## theta-alumina (C2/m, No. 12), Hf_{Al}–Vac_{Al} pair, charge -1, spin 1/2, on the Al site with 4 O at a mean 1.77 Å and the Al site with 6 O at a mean 1.93 Å, about Cs symmetry, nucleus: O with 2 Al at 1.89 to 1.90 Å, with the most spin
PBEsol on HSE06 geometries results
isotropic ¹⁷O hyperfine coupling a: -28.7 MHz
axial ¹⁷O hyperfine coupling b (A∥ = a + 2b): -107 MHz
quadrupole coupling eQVzz/h of ¹⁷O: -11.9 MHz
net spin on the atom (in its Voronoi cell): 0.728 electrons

## HfO2 (Pca21), Mg on Hf's site next to Ta on Hf's site, charge 0, spin 1/2, about C1 symmetry, nucleus: O with 1 Mg at 2.10 Å and 2 Hf at 2.24 Å, with the most spin
PBEsol on HSE06 geometries results
remark: this charge is never the stable one; the electron may be partly the host's own
isotropic ¹⁷O hyperfine coupling a: -25.5 MHz
axial ¹⁷O hyperfine coupling b (A∥ = a + 2b): -91.1 MHz
quadrupole coupling eQVzz/h of ¹⁷O: -9.56 MHz
net spin on the atom (in its Voronoi cell): 0.617 electrons